DFT results

| compound | symmetry | system | method | remark | result |
|---|---|---|---|---|---|
| La2VO5 | Pnma | - | r2SCAN+U | - | bulk modulus 117 GPa |
| GdYAl2O6 | Pmn21 | temperature: 300 | DFT-r2SCAN | without scattering by spins | max. principal κL (300 K, BTE, r2SCAN) 9.44 W/m·K; Tr(κL)/3 of the isotopically pure material at room temperature (BTE, r2SCAN functional) 8.86 W/m·K; aa component of the lattice thermal conductivity tensor at room temperature (BTE with r2SCAN force constants) 9.44 W/m·K; lattice contribution to the thermal conductivity along b at room temperature (Boltzmann transport, r2SCAN meta-GGA) 7.62 W/m·K; lattice thermal conductivity κL in the c direction at room temperature from the phonon BTE with the r2SCAN functional 9.32 W/m·K |